added oxygen atom in amorphous WSi₂, mean of all supercells, at the rate-limiting saddle of the lowest-barrier percolating path by r2SCAN (remark: a learned potential made the glass) => number of nearest neighbors of O 3.3